Calculated properties

Zr0.625Mn0.375O2 (P21/c), random alloy
functional: r2SCAN
remark: The cell didn't keep the structure that is given, since its atoms lie 0.29 Å (rms) from their sites, so its values are those of a distorted form
average Zr–O bond length: 2.12 Å
average Mn–O bond length: 1.92 Å